Rh<sub>3</sub>Ti<sub>2</sub> (space group I4/mmm), (001) facet, 14.9 Å thick by rMS-RPBEl (remark: doubtful: it includes the strain energy of another functional's geometry) → surface energy per unit area 1.66 J m⁻²
ZnPtHf (space group P-62m), vanadium substitutional on Hf, 16.7% V doping by HSE06 hybrid DFT → density of electronic states g(E) within roughly 0.4 eV on either side of the Fermi level 0.431 states/eV per atom, spin polarization P close to the Fermi level -11.54 %, total spin magnetic moment of the cell 2.614 Bohr magnetons, largest local magnetic moment (spin contribution) 2.397 Bohr magnetons
Na<sub>5</sub>HCl<sub>4</sub> (space group I4/mmm), (100) facet, 3.9 Å thick by r2SCAN meta-GGA → surface energy per unit area 0.33 J m⁻²
Pt<sub>2</sub>Ca<sub>2</sub>Ge (space group Fdd2), (100) facet, 9.7 Å thick by HSE06 hybrid DFT → work function φ 3.48 eV
Mo2SSeTe2 (space group C2/m), sheet, 1 layer by G0W0+BSE → lowest direct exciton binding energy 0.479 eV, E<sub>opt</sub> (first bright exciton) 1.808 eV
YMg<sub>2</sub>Sr (space group P4/mmm), neutral Y antisite on the Sr site, relative to the pure elements, supercell of 32 atoms by r2SCAN meta-GGA → E<sub>f</sub> 0.12 eV
RbSnCl<sub>3</sub> (rubidium tin trichloride) (space group P2<sub>1</sub>/m), (100) facet, 10.9 Å thick by HSE06 hybrid DFT → calculated energy band gap 4.25 eV
RuY<sub>7</sub>I<sub>12</sub> (space group R-3), Br substitutional on I (site 1 of 2), site fraction 1/24 by optB88-vdW → density of electronic states g(E) within roughly 0.4 eV on either side of the Fermi level 0.493 states/eV per atom
MgPt4Ni4 (space group I4/mmm) by MACE-MPA-0 (machine-learned potential) → formation energy from the elements -0.21 eV/atom
SrBaTe<sub>2</sub> (space group P4/mmm), (110) facet, 17.0 Å thick by HSE06 hybrid DFT → mean nearest-neighbour (NN) spacing 3.381 Å, distance between the top and bottom atomic planes of the slab 13.98 Å, closest atom–atom distance 3.277 Å
Co<sub>4</sub>Zr<sub>3</sub>Hf<sub>3</sub>Si<sub>6</sub> (space group Amm2), Au substitutional on Co (site 2 of 2), site fraction 1/12 by r2SCAN-L → density of electronic states g(E) within roughly 0.4 eV on either side of the Fermi level 0.704 states/eV per atom
AgPdSr<sub>2</sub> (space group Fm-3m), (110) facet, 10.6 Å thick by rev-vdW-DF2 (remark: doubtful: it includes the strain energy of another functional's geometry) → surface energy per unit area 0.65 J m⁻²